solid Al2(NEt2)2(tBu)Cl3, molecular crystal, space group P21/c, 4 formula units per primitive cell, hypothetical packing copied from the Ga analogue / rev-vdW-DF2 / ⟨Al–Cl⟩: 2.148 Å / ⟨Al–C⟩: 1.997 Å / ⟨Al–N⟩: 1.966 Å / shortest nonbonded H...H distance between molecules: 2.14 Å / shortest intermolecular Cl···H distance: 2.80 Å / shortest intermolecular Cl···C distance: 3.48 Å
solid Al(C8H20N3)Cl2 (C8H20N3 has SMILES CN(C)CC[N-]CCN(C)C), ordered P21/c representation of a disordered molecular crystal, 4-formula-unit primitive cell, hypothetically packed as in the analogous Ga compound / rev-vdW-DF2 / ⟨Al–Cl⟩: 2.207 Å / ⟨Al–N⟩: 2.042 Å / shortest nonbonded H...H distance between molecules: 2.05 Å / shortest intermolecular C···H distance: 2.66 Å / shortest intermolecular Cl···H distance: 2.76 Å